DFT results

We ran r2SCAN on amorphous indium gallium oxide (In:Ga = 1:1 in atomic ratio) with interstitial oxygen (charge 0, as a peroxide ion, with O bonded to Ga at 1.95 Å, and O bonded to Ga at 1.92 Å, Ga at 1.96 Å) (remark: a learned potential made the glass) and found that its interatomic distance in the O–O bond is 1.476 Å, its harmonic wavenumber of the highest localised defect vibration (host immobilised) is 899 cm-1 and its Bader charge averaged over those O atoms is -0.72 e.